First-principles data

PBEsol predicts that Li2TaNbO6 [R3] (R3 order with 23% unlike pairs) has an energy measured from that of the R3 ordering with an unlike-pair fraction of 100% of 165.2 meV atom⁻¹. MACE-MPA-0+D3(BJ) (machine-learned potential) predicts that scandium aluminum bismuth oxide (Sc2AlBiO6) [R3, #146] (R3-ordered, unlike-pair fraction 88%) has an energy measured from that of the R3 ordering with an unlike-pair fraction of 100% of -15.91 meV atom⁻¹.